Computed values

bond cleavage in MoO(NH3)Cl3* yielding MoO(NH2)Cl3* and H* on the Mo/N-terminated (001) facet of β-phase Mo2N
functional: harmonic transition-state theory on r2SCAN+rVV10//rev-vdW-DF2
remark: the same calculation in rev-vdW-DF2 missed its lab check on barriers
log10(k_f/s⁻¹) at 200 °C: -1.9
log10(k_f/s⁻¹) at 300 °C: 0.6
log10(k_f/s⁻¹) at 400 °C: 2.4
log10 of the site-normalized backward rate constant in s⁻¹ at unit coverages, 300 °C: -1.3

dissociation of adsorbed CH3CO into adsorbed CH2CO and H on Ru(10-15)
functional: harmonic transition-state theory on optB88-vdW//rev-vdW-DF2
remark: the same calculation in rev-vdW-DF2 missed its lab check on barriers
log10(k_f/s⁻¹) at 200 °C: 8.4
log10(k_f/s⁻¹) at 300 °C: 9.1
log10(k_f/s⁻¹) at 400 °C: 9.6
log10 of the site-normalized backward rate constant in s⁻¹ at unit coverages, 300 °C: 6.8

decomposition of surface-bound SiHOC(CH3)(CHC(CH3)(O)) to adsorbed acetylacetonate and adsorbed SiH on iridium (111), acac: acetylacetonate
functional: harmonic transition-state theory on rev-vdW-DF2
remark: this method missed its lab check on barriers
log10(k_f/s⁻¹) at 200 °C: 6.2
log10(k_f/s⁻¹) at 300 °C: 7.3
log10(k_f/s⁻¹) at 400 °C: 8.1
log10 of the site-normalized backward rate constant in s⁻¹ at unit coverages, 300 °C: 9.4

dissociation of adsorbed MoOCl into adsorbed MoO and Cl on Mo(111)
functional: harmonic transition-state theory on optB88-vdW//rev-vdW-DF2
remark: the same calculation in rev-vdW-DF2 missed its lab check on barriers
log10(k_f/s⁻¹) at 200 °C: 9.3
log10(k_f/s⁻¹) at 300 °C: 9.9
log10(k_f/s⁻¹) at 400 °C: 10.3
log10 of the site-normalized backward rate constant in s⁻¹ at unit coverages, 300 °C: 9.9

surface reaction SiHOCH(CH2N(CH3)2)(CH3)(ads) → dmap(ads) + SiH(ads) on NiSi2(111) (Si termination), dmap: 1-dimethylamino-2-propoxide
functional: harmonic transition-state theory on RPBE//rev-vdW-DF2
log10(k_f/s⁻¹) at 200 °C: 10.0
log10(k_f/s⁻¹) at 300 °C: 10.5
log10(k_f/s⁻¹) at 400 °C: 10.8
log10 of the site-normalized backward rate constant in s⁻¹ at unit coverages, 300 °C: 6.2

reaction Mo(N(CH3)2)* + H* → Mo* + HN(CH3)2* on Si-terminated hexagonal MoSi2(10-11)
functional: harmonic transition-state theory on r2SCAN+rVV10//rev-vdW-DF2
remark: the same calculation in rev-vdW-DF2 missed its lab check on barriers; the saddle is only one stage's, and another may be higher; DFT didn't follow the whole path
common logarithm of the rate constant of the forward reaction in s⁻¹ per site, at 200 °C and unit coverages: -8.4
common logarithm of the rate constant of the forward reaction in s⁻¹ per site, at 300 °C and unit coverages: -4.7
common logarithm of the rate constant of the forward reaction in s⁻¹ per site, at 400 °C and unit coverages: -2.1
log10 of the site-normalized backward rate constant in s⁻¹ at unit coverages, 300 °C: 5.9

the reaction TiCl* → Ti* + Cl* on Si-terminated C54-TiSi2(111) precovered with 8.8 Si per nm², 1.36 nm² cell
functional: harmonic transition-state theory on rev-vdW-DF2
remark: this method missed its lab check on clean surfaces' barriers
log10(k_f/s⁻¹) at 200 °C: 0.9
log10(k_f/s⁻¹) at 300 °C: 2.8
log10(k_f/s⁻¹) at 400 °C: 4.2
log10 of the site-normalized backward rate constant in s⁻¹ at unit coverages, 300 °C: 10.5

reaction Al(CH3)2(Cp)* → Al(CH3)(Cp)* + CH3* on Al-terminated Al3Ta(110)
functional: harmonic transition-state theory on rev-vdW-DF2
remark: this method missed its lab check on barriers; only an estimate, as no saddle converged
log10(k_f/s⁻¹) at 200 °C: 6.8
log10(k_f/s⁻¹) at 300 °C: 7.9
log10(k_f/s⁻¹) at 400 °C: 8.6
log10 of the site-normalized backward rate constant in s⁻¹ at unit coverages, 300 °C: 8.4
log10 of the reactive sticking probability at 300 °C: 0.0

the reaction Ta((CH3)3CNH)(NH)* → Ta((CH3)3CNH)N* + H* on N-terminated ε-TaN(10-11)
functional: harmonic transition-state theory on RPBE//rev-vdW-DF2
log10(k_f/s⁻¹) at 200 °C: 8.7
log10(k_f/s⁻¹) at 300 °C: 9.5
log10(k_f/s⁻¹) at 400 °C: 10.1
log10 of the site-normalized backward rate constant in s⁻¹ at unit coverages, 300 °C: 4.9

splitting of surface-bound CH3NH into surface-bound CH2NH and one hydrogen adatom on the nickel/silicon-terminated (010) face of NiSi (b the shortest axis, c the longest)
functional: harmonic transition-state theory on optB88-vdW//rev-vdW-DF2
remark: the same calculation in rev-vdW-DF2 missed its lab check on barriers; the barrier may be too low, as DFT didn't follow the whole path
log10(k_f/s⁻¹) at 200 °C: 5.7
log10(k_f/s⁻¹) at 300 °C: 6.9
log10(k_f/s⁻¹) at 400 °C: 7.8
log10 of the site-normalized backward rate constant in s⁻¹ at unit coverages, 300 °C: 4.1

the reaction CH3CH2CH2C* → CH3CH2CHC* + H* on W(110)
functional: harmonic transition-state theory on RPBE//rev-vdW-DF2
log10(k_f/s⁻¹) at 200 °C: 8.5
log10(k_f/s⁻¹) at 300 °C: 9.3
log10(k_f/s⁻¹) at 400 °C: 9.9
log10 of the site-normalized backward rate constant in s⁻¹ at unit coverages, 300 °C: 8.3

dissociation of adsorbed CH2CH2I into adsorbed CH2CHI and H on Ni(111)
functional: harmonic transition-state theory on optB88-vdW//rev-vdW-DF2
remark: the same calculation in rev-vdW-DF2 missed its lab check on barriers; the path may rise further; only an estimate, as no saddle converged; a reactant or product has no intact minimum; further bonds break past the saddle
log10(k_f/s⁻¹) at 200 °C: 11.9
log10(k_f/s⁻¹) at 300 °C: 11.9
log10(k_f/s⁻¹) at 400 °C: 12.0